Computed values

Crystal & System & Method & Remark & Smallest-magnitude principal value of the ¹³⁹La hyperfine tensor [MHz] & Intermediate-magnitude principal value of the ¹³⁹La hyperfine tensor [MHz] & Principal ¹³⁹La hyperfine coupling of largest magnitude [MHz] \\
\hline
A-type La$_{2}$O$_{3}$ & substitutional Cr impurity at the La site (CrLa), charge 0, spin 3/2, about Cs symmetry, nucleus: La with 7 O at 2.34 to 2.74 Å, 3.38 Å from the atom with the most spin, mean of 3 alike & HSE06 & hardly checked against measurements for such a metal; the isotropic part lacks core polarization & 9.13 & 9.71 & 11.3 \\